Simulation summary

formula  system  functional  remark  result
interstitial carbon just below the silicon-terminated (111) surface of CoSi2  2.0 C atoms/nm², most stable site up to 2.58 Å deep  BEEF-vdW on rescaled rev-vdW-DF2 geometries  the same calculation in rev-vdW-DF2 missed its lab check on pure metals; the thin clean slab is slightly more stable with its upper planes slid  absorption energy (C taken from gaseous CH4 minus 2 H2, negative if exothermic) 3.03 eV; energy relative to C on the surface -0.24 eV
interstitially dissolved oxygen just under the stepped (10-15) face of ruthenium  1.0 O atoms/nm², most stable site up to 2.15 Å deep  BEEF-vdW on rescaled rev-vdW-DF2 geometries  the same calculation in rev-vdW-DF2 missed its lab check on pure metals  absorption energy (O taken from gaseous H2O minus H2, negative if exothermic) 2.20 eV; energy relative to O on the surface 2.88 eV
subsurface interstitial H under the Al-terminated γ-TiAl(110) surface  indices of the four-atom cell, 1.5 H atoms/nm², most stable site up to 2.15 Å deep  rev-vdW-DF2  this method missed its lab check on pure metals  absorption energy (H taken from gaseous ½ H2, negative if exothermic) -0.05 eV; energy relative to H on the surface 0.48 eV
subsurface interstitial Si under the Al/Sc-terminated Al3Sc(111) surface  1.1 Si atoms/nm², most stable site 2.15 to 4.3 Å deep  BEEF-vdW on rescaled rev-vdW-DF2 geometries  the same calculation in rev-vdW-DF2 missed its lab check on pure metals; a host atom moved far off its site; metastable, as a structure with a displaced host atom lies over 1 eV lower  absorption energy (Si taken from solid Si, negative if exothermic) 2.05 eV; energy relative to Si on the surface 2.34 eV